Computed values

[r2SCAN+rVV10//rev-vdW-DF2] Si2H6* dissociation into SiH3SiH2* and H* on Si-terminated TaSi2(10-12) with 9.2 preadsorbed Cl atoms per nm², 1.53 nm² cell (remark: the same calculation in rev-vdW-DF2 missed its lab check on clean surfaces' barriers; the layer has a lower arrangement that the search missed; the surface itself rearranges; counts from the reactant's rearranged layer; the top may be too high, as its layer is in a higher form than the reactant's; may include a further rebuilding of the surface; the layer is metastable; no saddle was found on the path; it binds differently on the clean surface; the clean surface's value is doubtful): change in energy of the proposed path's highest point on going from the clean to the covered surface, both measured from the gas = 2.68 eV
[r2SCAN+rVV10//rev-vdW-DF2] Ir(acac)(CO)2* → Ir(CO)2* + acac* step on iridium (111) precovered with 11.2 Al per nm², 1.61 nm² cell, acac: acetylacetonate (remark: the same calculation in rev-vdW-DF2 missed its lab check on clean surfaces' barriers; the surface itself rearranges; the layer rearranges into a higher form than its reference, and a lower one may exist; the search may have missed a lower arrangement of the layer; no saddle was found on the path; it binds differently on the clean surface): change in energy of the proposed path's highest point on going from the clean to the covered surface, both measured from the gas = -1.90 eV